Q: What does PBEsol give for the point defect Se_Te in MgPd7As2Te2 (space group I4/mmm) (substitution level 1/4)?
A: The D(E) averaged from about 0.4 eV below to about 0.4 eV above EF is 0.407 states/eV per atom.

Task: estimate the optPBE-vdW result for a (100) surface slab of IrZn8 (slab thickness ca. 8 Å, Miller indices {110} in the underlying cubic lattice, Cd substitution at the outermost Zn positions) (remark: doubtful).
Answer: D(E) averaged from about 0.2 eV below to about 0.2 eV above EF 0.345 states/eV per atom

Task: estimate the HSE06 result for Be2Cd2Sn3PbAs8 (space group C2).
Answer: theoretical energy band gap 0.27 eV

Task: estimate the WC result for the (10-10) face of KRhSe2 (space group P-3m1) (9.9 Å slab).
Answer: ionization potential 3.83 eV

Q: What does r2SCAN give for Nb3Ru3GeSi2 (space group P-62m)?
A: The D_calc is 8.753 g/cm³, the mean nearest-neighbor separation is 2.522 angstrom, the unit-cell edge length a is 6.359 angstrom, the c-axis lattice parameter is 3.851 angstrom and the mean Nb–neighbor distance (15 nearest neighbors) is 2.963 angstrom.

Task: estimate the optPBE-vdW result for Y3GaAl3N7 (space group Cm) (remark: doubtful).
Answer: directional harmonic mean hole mass ⟨1/mh*⟩⁻¹ 3.081 mₑ

Q: What does HSE06 give for the point defect v_S[0] (site 2 of 3) in BeLa3CrS7 (space group P6_3) (24-atom supercell) (remark: not the ground state)?
A: The largest displacement of a host atom is 0.289 angstrom.

Q: What does SCAN+rVV10 give for the (001) face of CsAgS3 (space group C2/c) (10.3 Å slab)?
A: The ionization potential is 4.80 eV.

Q: What does rev-vdW-DF2 give for the (100) face of D022 niobium trialuminide (9.6 Å slab)?
A: The work function is 4.55 eV.

Task: estimate the r2SCAN result for the (0001) face of PtCu3 (space group P6_3/mmc) (4.2 Å slab) (remark: doubtful).
Answer: D(E) averaged from about 0.2 eV below to about 0.2 eV above EF 0.430 states/eV per atom

Task: estimate the PBEsol result for the point defect Zn_Al (site 2 of 4) in TiCo2Ni3Al4 (space group P4mm) (5% Zn-doped).
Answer: D(E) averaged from about 0.4 eV below to about 0.4 eV above EF 0.653 states/eV per atom, spin polarisation near the Fermi level 3.25 %, total spin moment ms of the cell 1.733 μB and maximum site-projected spin moment 0.219 μB

Task: estimate the HISS result for Sr5AgZn4 (space group P4/mmm).
Answer: D(E) averaged from about 0.2 eV below to about 0.2 eV above EF 0.590 states/eV per atom